DFT results

Task: estimate the DFT-PBEsol result for AuSbSe2 (P3m1).
Answer: E_f 0.08 eV atom⁻¹

Q: What does DFT-r2SCAN give for ordered PbHf0.5Ti0.5O3 (R3m) (remark: doubtful: it includes the strain energy of another functional's geometry)?
A: The E_f is -2.63 eV atom⁻¹.